DFT results

formula & case & theory & remark & vertical level above valence band of amorphous HfO2 (charge -1 to 0) [eV] & relaxation energy after the vertical transition (charge -1 to 0) [eV] & mass-weighted displacement ΔQ between the charge states (0/-1) [amu^½ Å] \\
\hline
Si_Hf near the a-HfO2/a-SiO2 interface & within a-HfO2, 0.3 Å beyond interface 2, first shell of 7 O & HSE06 & one site in one model; a metastable level; the glass itself may hold the carrier; not converged with the cell's size; this method missed its lab check & 4.16 & 1.16 & 5.0 \\